[PBEsol] Pt₃Ta in No. 139: mass density = 20.64 g/cc, average nearest-neighbour interatomic distance = 2.745 angstrom, lattice parameter a = 3.907 angstrom, cell length c = 16.16 angstrom, mean distance between the platinum site and the 12 closest atoms = 2.795 angstrom